Q: What does r²SCAN with a full core hole give for an O atom (neighbours Zn at 1.98 Å (which has 4 O), In at 2.15 Å (5 O), In at 2.21 Å (6 O), In at 2.22 Å (5 O)) in amorphous In-Zn mixed oxide with a molar In-to-Zn ratio of 2:1 (defect-free quenched configuration #8, spectral broadening 1 eV, measured ZnO peak used as the energy calibration standard) (remark: such values missed their lab check; a learned potential made the glass)?
A: The E_onset (O K-edge, σ = 0.25 Mb) is 531.82 eV, the centroid energy of the O K-edge absorption spectrum between 528 and 548 eV is 538.12 eV, the E_peak (O K-edge XAS, peak 1 of 2) is 533.9 eV and the energy position of oxygen K-edge XANES peak 2 of 2 is 537.4 eV.

Q: What does LAK with a full core hole on r²SCAN geometries give for an O atom (neighbours Ga at 1.84 Å (which has 4 O), In at 2.07 Å (5 O), In at 2.15 Å (5 O)) in low-density a-InGaZnO₄ model with ρ = 5.53 g·cm⁻³ (defect-free quenched configuration #6, spectral broadening 1 eV, measured ZnO peak used as the energy calibration standard) (remark: such values missed their lab check; a learned potential made the glass)?
A: The E_onset (O K-edge, σ = 0.25 Mb) is 531.55 eV, the centroid energy of the O K-edge absorption spectrum between 528 and 548 eV is 538.53 eV, the E_peak (O K-edge XAS, peak 1 of 3) is 534.9 eV, the energy position of oxygen K-edge XANES peak 2 of 3 is 538.3 eV and the oxygen K-edge NEXAFS peak position (3rd peak out of 3) is 546.9 eV.

Q: What does LAK with a full core hole on r²SCAN geometries give for an O atom (neighbours Ga at 1.99 Å (which has 5 O), Zn at 1.99 Å (4 O), Ga at 2.02 Å (5 O), Zn at 2.13 Å (4 O)) in amorphous Ga-Zn mixed oxide with a molar Ga-to-Zn ratio of 2:1 (defect-free quenched configuration #4, spectral broadening 1 eV, measured ZnO peak used as the energy calibration standard) (remark: such values missed their lab check; a learned potential made the glass)?
A: The E_onset (O K-edge, σ = 0.25 Mb) is 532.38 eV, the centroid energy of the O K-edge absorption spectrum between 528 and 548 eV is 538.60 eV, the E_peak (O K-edge XAS, peak 1 of 2) is 534.2 eV and the energy position of oxygen K-edge XANES peak 2 of 2 is 543.7 eV.

Task: estimate the r²SCAN with a full core hole result for an O atom (neighbours Ga at 1.90 Å (which has 5 O), Zn at 1.97 Å (4 O), In at 2.19 Å (6 O), In at 2.23 Å (6 O)) in amorphous oxide with a metal composition of In:Ga:Zn = 3:2:1 (defect-free quenched configuration #8, spectral broadening 1 eV, measured ZnO peak used as the energy calibration standard) (remark: such values missed their lab check; a learned potential made the glass).
Answer: E_onset (O K-edge, σ = 0.25 Mb) 532.55 eV, centroid energy of the O K-edge absorption spectrum between 528 and 548 eV 538.59 eV, E_peak (O K-edge XAS, peak 1 of 3) 534.9 eV, energy position of oxygen K-edge XANES peak 2 of 3 537.1 eV and oxygen K-edge NEXAFS peak position (3rd peak out of 3) 539.9 eV

Q: What does LAK with a full core hole on r²SCAN geometries give for an O atom (neighbours Ga at 1.83 Å (which has 5 O), Ga at 1.84 Å (4 O), Zn at 2.11 Å (5 O)) in amorphous Ga-Zn mixed oxide with a molar Ga-to-Zn ratio of 5:1 (defect-free quenched configuration #3, spectral broadening 1 eV, measured ZnO peak used as the energy calibration standard) (remark: such values missed their lab check; a learned potential made the glass)?
A: The E_onset (O K-edge, σ = 0.25 Mb) is 532.42 eV, the centroid energy of the O K-edge absorption spectrum between 528 and 548 eV is 538.39 eV and the energy of the absorption maximum in the single-peaked O K-edge spectrum is 534.6 eV.

Task: estimate the r²SCAN with a full core hole result for an O atom (neighbours Zn at 1.98 Å (which has 4 O), In at 2.13 Å (4 O), In at 2.14 Å (6 O), In at 2.23 Å (6 O)) in amorphous In-Zn mixed oxide with a molar In-to-Zn ratio of 5:1 (defect-free quenched configuration #4, spectral broadening 1 eV, measured ZnO peak used as the energy calibration standard) (remark: such values missed their lab check; a learned potential made the glass).
Answer: E_onset (O K-edge, σ = 0.25 Mb) 532.10 eV, centroid energy of the O K-edge absorption spectrum between 528 and 548 eV 538.00 eV and energy of the absorption maximum in the single-peaked O K-edge spectrum 534.5 eV

Task: estimate the LAK with a full core hole on r²SCAN geometries result for an O atom (of a hydroxyl; neighbours Ga at 1.84 Å (which has 5 O), Zn at 1.93 Å (4 O); H at 0.993 Å; 0.99 Å from the defect) at interstitial H (charge +1; as a hydroxyl; nearest metals Zn at 2.5 Å, Ga at 2.5 Å, Ga at 2.6 Å, Zn at 2.6 Å and Ga at 2.7 Å) in amorphous In-Ga-Zn oxide (In:Ga:Zn = 1:4:1) (1 eV broadening, energy scale calibrated to ZnO's measured peak) (remark: such values missed their lab check; a learned potential made the glass).
Answer: E_onset (O K-edge, σ = 0.25 Mb) 534.06 eV, centroid energy of the O K-edge absorption spectrum between 528 and 548 eV 539.96 eV and energy of the absorption maximum in the single-peaked O K-edge spectrum 539.1 eV

Task: estimate the LAK with a full core hole on r²SCAN geometries result for the O atom (of those within 4 Å) whose 1s level changes most at an O vacancy (charge +2) in amorphous In-Ga oxide (In:Ga = 2:1) (remark: such values missed their lab check; a learned potential made the glass; some sites aren't minima in HSE06; some sites include a lasting rearrangement of the glass).
Answer: O K-edge onset for O bonded to 3 In (σ = 0.25 Mb, 1 eV broadening, calibrated to expt. ZnO peak, avg. of 5 sites) 531.23 eV, ⟨E_onset⟩ of O K-edge XAS over the 6 sites bound to 3 In and 1 Ga (σ = 0.25 Mb, 1 eV smearing, energy scale set by the measured ZnO peak) 531.53 eV, ⟨E_onset⟩ of O K-edge XAS over the 4 sites bound to 1 In and 2 Ga (σ = 0.25 Mb, 1 eV smearing, energy scale set by the measured ZnO peak) 532.22 eV, center of gravity of the O K-edge absorption from 528 to 548 eV (mean of 35 sites, 1 eV broadening, energy scale calibrated to the measured ZnO peak) 538.46 eV, centre of gravity of the oxygen K-edge X-ray absorption from 528 to 548 eV, with 1 eV broadening and the energy scale set by the measured ZnO peak, smallest of 35 site values 537.91 eV and center of gravity of the O K-edge absorption spectrum between 528 and 548 eV (broadened by 1 eV, calibrated against the measured peak of ZnO, highest of 35 sites) 538.96 eV

Q: What does LAK with a full core hole on r²SCAN geometries give for an O atom (neighbours Zn at 1.95 Å (which has 4 O), Zn at 2.00 Å (4 O), In at 2.10 Å (5 O), Zn at 2.45 Å (3 O); 3.34 Å from the defect) at an O vacancy (charge 0; the missing O was bonded to 1 In and 2 Zn; nearest metals Zn at 1.6 Å, Zn at 1.6 Å, In at 1.9 Å, Zn at 3.3 Å and Zn at 3.4 Å) in amorphous In-Zn mixed oxide with a molar In-to-Zn ratio of 1:2 (1 eV broadening, energies calibrated against the measured ZnO peak) (remark: such values missed their lab check; a learned potential made the glass)?
A: The E_onset (O K-edge, σ = 0.25 Mb) is 531.53 eV, the centroid energy of the O K-edge absorption spectrum between 528 and 548 eV is 538.11 eV, the E_peak (O K-edge XAS, peak 1 of 2) is 534.5 eV and the energy position of oxygen K-edge XANES peak 2 of 2 is 536.1 eV.

Q: What does r²SCAN with half a core hole give for an O atom (neighbours Ga at 1.86 Å (which has 3 O), Zn at 1.96 Å (4 O), Zn at 2.02 Å (5 O), Zn at 2.03 Å (5 O); 2.9 Å from the defect) at an O vacancy (charge 0; the missing O was bonded to 1 In, 1 Ga and 2 Zn; nearest metals Ga at 1.4 Å, Zn at 1.6 Å, Zn at 1.7 Å, In at 2.7 Å and Zn at 3.3 Å) in amorphous In-Ga-Zn oxide (In:Ga:Zn = 5:1:6) (1 eV broadening, energy scale calibrated to ZnO's measured peak) (remark: such values missed their lab check; a learned potential made the glass)?
A: The E_onset (O K-edge, σ = 0.25 Mb) is 532.19 eV, the centroid energy of the O K-edge absorption spectrum between 528 and 548 eV is 538.95 eV and the energy of the absorption maximum in the single-peaked O K-edge spectrum is 537.6 eV.

Task: estimate the r²SCAN with half a core hole result for a hydroxyl's O at interstitial H (charge +1) in amorphous oxide with a metal composition of In:Ga:Zn = 2:3:1 (remark: such values missed their lab check; a learned potential made the glass; some sites aren't minima in HSE06; some sites include a lasting rearrangement of the glass).
Answer: O K-edge onset for O bonded to 3 In (σ = 0.25 Mb, 1 eV broadening, calibrated to expt. ZnO peak, avg. of 6 sites) 533.29 eV, ⟨E_onset⟩ of O K-edge XAS over the 9 sites bound to 1 In and 1 Ga (σ = 0.25 Mb, 1 eV smearing, energy scale set by the measured ZnO peak) 533.78 eV, ⟨E_onset⟩ of O K-edge XAS over the 3 sites bound to 1 In and 2 Ga (σ = 0.25 Mb, 1 eV smearing, energy scale set by the measured ZnO peak) 534.20 eV, ⟨E_onset⟩ of the O K edge (mean of 4 sites coordinated to 1 In + 1 Ga + 1 Zn, σ_abs = 0.25 Mb, broadening 1 eV, aligned to exp. ZnO peak) 533.62 eV, center of gravity of the O K-edge absorption from 528 to 548 eV (mean of 34 sites, 1 eV broadening, energy scale calibrated to the measured ZnO peak) 540.17 eV and centre of gravity of the oxygen K-edge X-ray absorption from 528 to 548 eV, with 1 eV broadening and the energy scale set by the measured ZnO peak, smallest of 34 site values 539.50 eV

Task: estimate the r²SCAN with a full core hole result for an O atom (neighbours Ga at 1.80 Å (which has 4 O), Ga at 1.88 Å (4 O), In at 2.13 Å (5 O); 1.42 Å from the defect) at an O vacancy (charge +2; the missing O was bonded to 1 In and 2 Ga; nearest metals Ga at 1.7 Å, Ga at 1.9 Å, In at 2.2 Å, In at 3.2 Å and Ga at 3.5 Å) in amorphous In-Ga mixed oxide with a molar In-to-Ga ratio of 1:2 (1 eV broadening, energies calibrated against the measured ZnO peak) (remark: such values missed their lab check; a learned potential made the glass).
Answer: E_onset (O K-edge, σ = 0.25 Mb) 532.39 eV, centroid energy of the O K-edge absorption spectrum between 528 and 548 eV 538.84 eV, E_peak (O K-edge XAS, peak 1 of 3) 534.4 eV, energy position of oxygen K-edge XANES peak 2 of 3 536.6 eV and oxygen K-edge NEXAFS peak position (3rd peak out of 3) 539.1 eV

Task: estimate the r²SCAN with a full core hole result for the mean spectrum of 48 random O atoms in amorphous In-Zn mixed oxide with a molar In-to-Zn ratio of 1:5 (defect-free model, absolute energies fixed by the experimental peak of ZnO, 1 eV broadening applied) (remark: such values missed their lab check; a learned potential made the glass).
Answer: E_onset (O K-edge, σ = 0.25 Mb) 531.80 eV, centroid energy of the O K-edge absorption spectrum between 528 and 548 eV 538.58 eV and energy of the absorption maximum in the single-peaked O K-edge spectrum 534.6 eV

Task: estimate the r²SCAN with a full core hole result for an O atom (neighbours Zn at 1.89 Å (which has 5 O), Ga at 1.92 Å (4 O), Zn at 1.97 Å (4 O), In at 2.45 Å (6 O); 3.93 Å from the defect) at an O vacancy (charge +2; the missing O was bonded to 2 In, 1 Ga and 1 Zn; nearest metals In at 2.2 Å, Ga at 2.3 Å, In at 2.3 Å, Zn at 2.9 Å and Zn at 3.4 Å) in amorphous oxide with a metal composition of In:Ga:Zn = 2:1:3 (1 eV broadening, energies calibrated against the measured ZnO peak) (remark: such values missed their lab check; a learned potential made the glass; includes a lasting rearrangement of the glass).
Answer: E_onset (O K-edge, σ = 0.25 Mb) 531.69 eV, centroid energy of the O K-edge absorption spectrum between 528 and 548 eV 538.78 eV, E_peak (O K-edge XAS, peak 1 of 3) 533.1 eV, energy position of oxygen K-edge XANES peak 2 of 3 536.9 eV and oxygen K-edge NEXAFS peak position (3rd peak out of 3) 544.1 eV